Computed values

r2SCAN gives La on Hf's site next to interstitial H in HfZrO4 (space group Pc) (polar orthorhombic phase, Hf and Zr in alternate (001) planes, charge 0, C1 symmetry, local vibrational mode: the 2nd highest of 2, a bend or wag of H across its bond to O) a change in harmonic vibrational frequency on ¹⁸O labelling of one ¹⁶O lying 0.97 Å from the H of the defect of -2.1 cm⁻¹.
r²SCAN+rVV10 gives P42/nmc tetragonal HfO2, In on 6.25% of cation sites, compensating O vacancies on 1.56% of O sites (no applied stress, one SQS realization with cell contents Hf30In2O63) (remark: the tetragonal cell is distorted, and is tetragonal only on average) a volume/cation of 33.24 Å3.
r²SCAN-D4//ωB97X-D3(BJ) gives the gas-phase dissociative electron attachment e⁻ + SiCpH3 → SiH3 + Cp⁻ (remark: not checked against measurements) a 0 K thermochemical limit for the reaction of 1.02 eV.
optB88-vdW//rev-vdW-DF2 predicts that adsorbed (CH3)3CN on the (321) surface of molybdenum (surface cell area 1.67 nm²) (remark: not checked against measurements; a forced packing, past saturation) has an adlayer formation energy per adsorbate at 4.8 nm⁻², from CH4(g), NH3(g) and H2(g) of 1.62 eV and an adlayer formation energy per adsorbate at 5.4 nm⁻², from CH4(g), NH3(g) and H2(g) of 2.12 eV.
RPBE on r²SCAN geometries predicts that one impact of a neutral 6.8 eV Xe atom on uncovered Pt(111) substrate (incident at 30° from the normal, on a line that passes 0.61 Å from Pt at the top and 0.42 Å from Pt 2.3 Å below the top, slab at 0 K, at the moment of the greatest force on the projectile) (remark: not checked against measurements; one trajectory, not a mean) has a potential energy with respect to the substrate at rest and the projectile at infinite separation of 5.34 eV.
DD-PBE0 predicts that the O-site N dopant in amorphous InGaZnO (In/Ga/Zn = 1/4/1) (relative to half a molecule each of N2 and O2, electron chemical potential at the CBM, O site originally bonded to Ga at 1.81, 1.93 and 1.94 Å) (remark: a learned potential made the glass; not checked against measurements, and a related check on crystals missed; one site in one model; includes a lasting rearrangement of the glass) has a formation energy in charge state -1 of 2.48 eV.
r²SCAN+rVV10 with HSE06 band edges predicts that Sn on the Se site (Sn_Se) in wurtzite cadmium(II) selenide (space group P63mc, hexagonal) (remark: a further charge may be stable) has a highest thermodynamically stable charge state of 4 e and a lower limit of the stable charge states of -1 e.
rev-vdW-DF2 predicts that AlCl3(ads) on clean Co(0001) (undissociated, 1.19 molecules/nm²) (remark: the same calculation in r2SCAN+rVV10 missed its lab check; counts from the monomer, though the vapour can be largely dimers; at best metastable, as a reacted form is lower in r2SCAN+rVV10) has an energy of adsorption, negative when adsorption is favorable of -1.72 eV.
r²SCAN+rVV10 gives thiophene adsorbed on α-cristobalite SiO2(101) with 2.4 OSiMe3 and 2.4 OH per nm² (coverage 0.61 per nm², intact) (remark: one of several forms of this termination) a substrate deformation energy E_def,sub of 0.03 eV, an E_def(adsorbate) of 0.00 eV, an interaction energy between the deformed adsorbate and the deformed surface of -0.54 eV and an E_ads,nl (nonlocal dispersion part of the adsorption energy) of -0.34 eV.
r2SCAN predicts that an O atom (bonded to 2 In and 2 Zn at 2.00 to 2.33 Å) in amorphous In-Zn oxide (In:Zn = 1:2) (defect-free, quenched sample 1) (remark: such values missed their lab check; a learned potential made the glass) has a C_Q (e²qQ/h) of ¹⁷O of 2.38 MHz and a η (EFG) of 0.73.
ωB97X-D3(BJ) gives the reactant complex of the gas-phase ligand exchange Ru(C2H5)Cp(CO)2 + AlCl3 → Ru(C2H5)Cl(CO)2 + AlCpCl2 (S = 0) a MBO(H–Al) for the longer additional inter-reactant bond of 0.15 and a Hirshfeld charge of the first reactant fragment of 0.28 e.
RPBE ΔSCF on r²SCAN+rVV10 geometries gives a surface Ru atom (bonded to 9 Ru, and to Cl of the adsorbate; 1.2 Å below the adsorbate-free surface's top heavy atom; one of 3 alike) beside reacted MoOCl4 (split into Cl3MoO (on O and Ru) and Cl (on Ru)) on Ru(0001) with a quarter monolayer of atomic oxygen adsorbed at hcp hollows in a (2×2) arrangement (areal coverage of 0.99 per square nanometer) (remark: its lab check passed, but had no case like this; other products may be lower) a Ru 3d5/2 binding energy (referenced to the Fermi level, calibrated to one measured line) of 279.71 eV and a Ru 3d5/2 core-level shift with respect to the substrate line of -0.28 eV.